First-principles data

PET-OMat-S (machine-learned potential) run on La3Y3P2As4 [#5] finished: Voigt–Reuss–Hill shear modulus = 42.24 GPa, isotropic Young's modulus in the Voigt–Reuss–Hill (VRH) scheme = 105.6 GPa, maximum zone-centre phonon frequency ω_max of the modelled cell = 252.1 1/cm, ΔE_mix vs. Immm La3PAs2 and Immm Y3PAs2 = 18.99 meV atom⁻¹, Poisson's ratio (Voigt–Reuss–Hill average) = 0.249, longitudinal acoustic velocity (polycrystalline average) = 4.819 km/s
r2SCAN+SOC run on RhNiP [P31m], As substituting for P (3-fold site), 1 in 9 (remark: doubtful: it includes the strain energy of another functional's geometry) finished: substitution energy E_sub = 0.68 eV